{"formula": "ZnGa2O4", "sg": "I-42d", "xc": "r2SCAN meta-GGA", "formation energy [eV/atom]": -1.94}
{"formula": "As₃Lu₂O₁₂Rb₃", "sg": "C2/c", "xc": "r2SCAN meta-GGA", "formation energy [eV/atom]": -2.29}